Calculated properties

* CH3NH2 adsorbate on the silicon-terminated (112) face of tetragonal-phase WSi2: RPBE//rev-vdW-DF2 (remark: the same calculation in rev-vdW-DF2 missed its lab check) E_ads (negative if bound) -0.75 eV, formation energy referenced to gas-phase CH4, NH3 and H2 0.41 eV
* bare α-Al2O3(0001), Cl atom (bonded to Al of the surface; Cl-surface Al 2.12 Å) of reacted SiH2Cl2 (split into SiH2 (on O) and 2 × Cl (on Al)), coverage 0.73 per nm²: r²SCAN ΔSCF on r²SCAN+rVV10 geometries (remark: not checked against measurements; other products may be lower) Cl 2p3/2 core-level shift with respect to Si-bound Cl in gaseous SiH2Cl2 -3.05 eV, initial-state Cl 2p3/2 chemical shift referenced to Si-bonded Cl in the free SiH2Cl2 molecule -2.05 eV, screening contribution to the Cl 2p3/2 binding energy shift with respect to Cl bound to Si in gaseous SiH2Cl2 -1.00 eV
* amorphous InGaZnO4 (cooled at 3 K/ps), Zn atom (bonded to 4 O; 2.99 Å from the defect) at interstitial H (charge +1; as a hydroxyl; nearest metals Zn at 2.3 Å, Ga at 2.4 Å, In at 2.5 Å, In at 2.8 Å and Zn at 3.0 Å): LAK on r²SCAN geometries (remark: such values missed their lab check; a learned potential made the glass; includes a lasting rearrangement of the glass) C_Q(⁶⁷Zn) 21.9 MHz
* bare monoclinic HfO2(001), ordered monolayer of the thiol C8H18S (R-SH → RS* + H*, R = octyl, H* on a surface anion), 2.53 molecules per nm², 2 per cell: optB88-vdW on rev-vdW-DF2 geometries (remark: not checked against measurements; includes a rearrangement of the surface) ΔE_rxn per molecule (vs uncoated surface + gas, negative if favourable) -2.42 eV
* amorphous In-Ga-Zn oxide (In:Ga:Zn = 4:2:3), In atom (bonded to 5 O at 2.05 to 2.23 Å), defect-free, quenched sample 4: HSE06 on r²SCAN geometries (remark: such values missed their lab check, which had only other elements; a learned potential made the glass) ¹¹⁵In quadrupole coupling C_Q (eQV_zz/h) -296 MHz
* cubic indium oxide, fluorine–vacancy complex (F(O)–Va(In)), charge -1, spin 1/2, on the In site with 6 O at a mean 2.19 Å, about C1 symmetry, nucleus: In with 6 O at 2.05 to 2.28 Å, 2.28 Å from the atom with the most spin: DD-PBE0 on HSE06 geometries (remark: this charge is never the stable one) net spin within the atom's Voronoi cell -0.005 electrons
* single aluminum adatom on the aluminum/rhodium-terminated (110) face of CsCl-structured RhAl, bulk-terminated surface: PBEsol + transition-state theory with r²SCAN vibrations (remark: the same calculation in r2SCAN missed its lab check on pure metals' adatoms) lg D_defect (D in cm²/s, 300 °C, along [001]) -8.1, lg(δD) for surface mass transport parallel to [001], δD in cm³/s, T = 100 °C, stoichiometric crystal -31.4, lg(δD) for surface mass transport parallel to [001], δD in cm³/s, T = 300 °C, stoichiometric crystal -23.8, lg(δD) for surface mass transport parallel to [001], δD in cm³/s, T = 400 °C, stoichiometric crystal -21.7
* N3≡Ga• dangling bond near the Si3N4/GaN polar-face interfaces, 0.6 Å from the Si3N4/Ga-face GaN(0001) interface (interface 1), on the GaN side: r2SCAN (remark: one site in one model; a metastable level in HSE06; the defect moves or rebonds away from this site; the same calculation in HSE06 failed its lab check on Si and SiC) Fermi level position above the GaN VBM where the stable charge state changes between 0 and -1 1.63 eV
* dihafnium silicide (I4/mcm), vacant hafnium site: PBEsol (remark: the same calculation in r2SCAN missed its lab check on diffusion in compounds) effective defect formation energy in the stoichiometric compound at 300 °C 4.01 eV
* the reaction AlH3* + CuI* → AlH3I* + Cu* on Al-terminated θ-CuAl2(001): harmonic transition-state theory on RPBE//rev-vdW-DF2 lg(kf/s⁻¹) at 200 °C, site-normalised, unit coverages 6.6, lg(kf/s⁻¹) at 300 °C, site-normalised, unit coverages 7.7, lg(kf/s⁻¹) at 400 °C, site-normalised, unit coverages 8.5
* bulk w-Al0.75Sc0.25N, ordered alloy with zigzag chains of the rarer cation, stress-free: PBEsol on r²SCAN+rVV10 geometries (remark: not checked against measurements) optical permittivity normal to (0001) 5.38
* amorphous In-Ga-Zn oxide (In:Ga:Zn = 2:3:1), O atom (bonded to 3 Ga at 1.90 to 1.91 Å), defect-free, quenched sample 1: r²SCAN with semicore states (remark: such values missed their lab check; a learned potential made the glass) ¹⁷O NMR quadrupolar coupling parameter C_Q 6.25 MHz
* aqueous cleavage of the B-N bond of B(OH)2-NHBH2 (a cluster model of boron nitride) by HF2⁻, with 3 extra explicit water molecules and 1 M etchant, via an associative route: ωB97M-V/SMD//B3LYP-D4 (remark: this method missed its lab check) in vacuo electronic energy contribution to the free energy of activation at 25 °C -43.9 kJ mol⁻¹, implicit-solvent correction to the activation free energy at 25 °C 51.1 kJ mol⁻¹, ZPE contribution to ΔG‡ at 25 °C 3.7 kJ mol⁻¹, thermal enthalpy term ΔH‡_therm of the Gibbs energy of activation at 25 °C -1.4 kJ mol⁻¹, activation entropy term −TΔS‡ at 25 °C 54.9 kJ mol⁻¹
* substitutional N at the O site in a-InGaZnO with In:Ga:Zn = 1:1:4, O site originally coordinated by three Zn at 1.91, 1.95 and 1.96 Å and one In at 2.18 Å: HSE06 (relaxed in HSE06) (remark: a learned potential made the glass; not checked against measurements, and a related check on crystals missed; one site in one model) transition level ε(0/+) measured down from the CBM 1.10 eV, transition level ε(-/0) measured down from the CBM 0.58 eV, transition level ε(-/+) measured from the VBM 1.60 eV, transition level ε(0/+) measured from the VBM 1.33 eV, transition level ε(-/0) measured from the VBM 1.86 eV
* gas-phase dissociation TaCl(OEt)⁻ → Ta(OEt) + Cl⁻: ωB97M-V//ωB97X-D3(BJ) (remark: not checked against measurements; a ground state's spin is unsure) D(0 K) 2.67 eV
* reaction MoCp(CO)2* → MoCp(CO)* + CO* on Mo(111): harmonic transition-state theory on r²SCAN+rVV10//rev-vdW-DF2 (remark: the same calculation in rev-vdW-DF2 missed its lab check on barriers; the saddle has no imaginary mode on a rigid slab) log10 of the forward rate coefficient in s⁻¹ at 200 °C 10.0, log10 of the forward rate coefficient in s⁻¹ at 300 °C 10.7, log10 of the forward rate coefficient in s⁻¹ at 400 °C 11.2, log10 of the backward rate constant in site⁻¹ s⁻¹ at 300 °C and unit coverages 8.8
* β-Si3N4(0001) with 6.0 OH/nm² and 6.0 NH/nm², reaction N-H* + MoOF4 → N-MoOF3* + HF, in-plane cell area 1.50 nm²: HSE06-D3(BJ)//r²SCAN+rVV10 (remark: not checked against measurements; the gaseous product is hardly bound there; the slab has a lower form) reaction energy from the separated reactants to the adsorbed products 0.96 eV
* clean (111) surface of aluminum, Si atom (bonded to 2 H and 2 Cl, and to Al of the surface) of intact adsorbed SiH2Cl2, at a coverage of 0.91/nm²: RPBE ΔSCF on r²SCAN+rVV10 geometries (remark: its lab check passed, but had no case like this; partly dissociated, with a bond stretched by over 18%; at best metastable, as a reacted form is lower) Si 2p3/2 XPS peak position on a Fermi-referenced binding-energy scale calibrated with one measured line 100.33 eV
* gas-phase ion-pair formation e⁻ + CF3CH=CHF → CF3CCHF⁺ (rearranged) + H⁻ + e⁻, parent molecule: (E)-1,3,3,3-tetrafluoropropene: PBE0-D3(BJ)//ωB97X-D3(BJ) (remark: not checked against measurements) thermochemical onset at 0 K 11.89 eV
* gaseous SnF4(NMe3), name: tetrafluoro(trimethylamine)tin: ωB97X-D3(BJ) zero-point vibrational energy (ZPVE) 3.631 eV
* solid C13H36Si4 (SMILES C[Si](C)(C)C([Si](C)(C)C)([Si](C)(C)C)[Si](C)(C)C), crystal type: molecular, space group: P213, formula units per primitive cell: 4: PBE0-D4//rev-vdW-DF2 (remark: the same calculation in rev-vdW-DF2 missed its lab check on differences between like compounds; melting and decomposition are ignored) log₁₀[p_vap(25 °C)/Pa] 0.1, log₁₀[p_vap(75 °C)/Pa] 2.3, log₁₀[p_vap(125 °C)/Pa] 4.0, log₁₀[p_vap(175 °C)/Pa] 5.2, T_sub(P_vap = 1 Torr) 343 K
* gaseous CH3CH(CH3)NCHCHNH, 10 Pa in 100 Pa of N2: unimolecular rate theory on ωB97M(2)//PBE0-D3(BJ) (remark: the same calculation in ωB97M-V missed its lab check on main-group rates; faster routes may be missing) log10 of the upper limit to the total single-step unimolecular decomposition rate in s⁻¹ at 100 °C -24.2, log10 of the upper limit to the total single-step unimolecular decomposition rate in s⁻¹ at 200 °C -15.0, log10 of the upper limit to the total single-step unimolecular decomposition rate in s⁻¹ at 300 °C -8.9, log10 of the upper limit to the total single-step unimolecular decomposition rate in s⁻¹ at 400 °C -4.7, minimum possible temperature for the overall single-step unimolecular decomposition rate to reach 0.01 s⁻¹ 480 °C
* (110)Si/SiO2 structure, Si atom (bonded to 3 Si at 2.34 to 2.39 Å; 2.1 Å from the defect's centre; 6.7 Å into the Si from the interface) at a Si vacancy (charge -1; spin moment 1 μB; 6.7 Å into the Si from the interface) in a stack: PBEsol ΔSCF on HSE06 geometries (remark: atoms' shifts narrowly missed their lab check; one small model of the interface; the frozen core made Si's shifts 12% too large in test molecules) Si 2p chemical shift due to final-state effects, relative to the same atom in the defect-free system -0.35 eV
* gaseous CF3NF2, name: pentafluoromethylamine: ωB97M-V//ωB97X-D3(BJ) (remark: not checked against measurements; unsure, as CCSD(T) disagrees) vertical photodetachment energy of the anion (markedly stretched structure) 4.42 eV
* wurtzite AlN (P63mc), N on Al's site, charge +1, spin 1/2, about Cs symmetry, nucleus: N with 3 Al at 1.81 to 1.82 Å, 2.53 Å from the atom with the most spin: r²SCAN on HSE06 geometries (remark: in a test radical the isotropic part was over 25% off the all-electron value) ¹⁴N Fermi contact hyperfine constant 16.0 MHz, axial part b of the ¹⁴N hyperfine interaction (A∥ = a_iso + 2b) 5.57 MHz
* quartz (silica) (P3_221), arsenic–nitrogen complex (As(Si)–N(O)), charge +1, spin 1/2, about C1 symmetry, nucleus: O with 1 Si at 1.67 Å and 1 As at 1.68 Å, 2.78 Å from the atom with the most spin: HSE06 ¹⁷O isotropic hyperfine coupling constant -1.24 MHz, anisotropic part b of the ¹⁷O hyperfine interaction (A∥ = a_iso + 2b) -3.88 MHz, ¹⁷O NQCC -8.85 MHz, electric field gradient asymmetry parameter 0.21, net spin within the atom's Voronoi cell 0.017 electrons, PAW-sphere p spin population of the atom 0.016 electrons
* the aqueous cleavage of the Si-Si bond of SiH3-SiH3 (a cluster model of silicon) by HF, 3 further explicit waters, etchant at 1 mol/L, associative path: LC-ωPBE-D3(BJ)/SMD//B3LYP-D4 (remark: this method missed its lab check; in ωB97M-V/SMD it lies below a neighboring minimum, so is no barrier from that side) Gibbs activation energy ΔG‡ of TS1 measured from the separate reactants (2 H transfers with formation of the Si-F bond, 25 °C) 85.0 kJ mol⁻¹
* ferroelectric Pca2_1 ZrO2(111) film sandwiched between N-terminated WN(0001) electrodes under short-circuit conditions, 6 cation layers thick, NiAs-type WN strained to match the film, abrupt interfaces, single domain, polarization referenced to cubic fluorite: RPBE on r²SCAN+rVV10 geometries (remark: the same calculation in r2SCAN+rVV10 missed its lab check; an electrode reconstructed; includes any change in the interface's bonding) ΔφBn on switching P from pointing toward the electrode to pointing away from it 0.84 eV
* isolated C⁰–Na⁰ atom pair, lowest potential curve found, separated-atom asymptote set to zero: scalar-relativistic r²SCAN (remark: not checked against measurements) energy relative to the separated atoms at R = 1.3 Å 6.446 eV, energy relative to the separated atoms at R = 1.4 Å 4.193 eV, energy relative to the separated atoms at R = 1.5 Å 2.117 eV, energy relative to the separated atoms at R = 1.6 Å 0.584 eV, energy relative to the separated atoms at R = 1.8 Å -1.227 eV, energy relative to the separated atoms at R = 2 Å -1.985 eV
* Ru(Me-amd)(CO)2 adsorbed on Al-terminated RuAl(100), Me-amd: N,N'-dimethylacetamidinate: rev-vdW-DF2 (remark: some starts fell apart, so it may be short-lived) minimum adsorbate–surface Ru–Al distance 2.45 Å, minimum Ru-Ru bond length between adsorbate and surface 3.06 Å, minimum adsorbate–surface N–Al distance 2.01 Å, minimum adsorbate–surface C–Ru distance 2.12 Å, minimum adsorbate–surface C–Al distance 2.17 Å, minimum adsorbate–surface O–Al distance 2.07 Å
* monocation [Al(C7H3NO4)(H2O)3]⁺ in water solution, octahedral, singlet, ligand bound by 2 carboxyl O and 1 ring N; ligand, in any protonation state: dipicolinate: B3LYP-D4/C-PCM with 12 explicit outer waters mean Al–O_carboxyl distance 1.930 Å, Al–N(ligand ring) bond length (mean) 1.962 Å, average aluminum–water bond length 1.896 Å, number of H-bonds donated by the solute to the outer waters 6, number of hydrogen bonds accepted from outer-sphere water molecules 3
* Al centre with 2 N(CH3)2 groups adsorbed at the Al/Sc-terminated (111) face of Al3Sc: r²SCAN+rVV10//rev-vdW-DF2 (remark: the same calculation in rev-vdW-DF2 missed its lab check) reaction energy to form it from solid aluminum and gaseous CH4, NH3 and H2 2.31 eV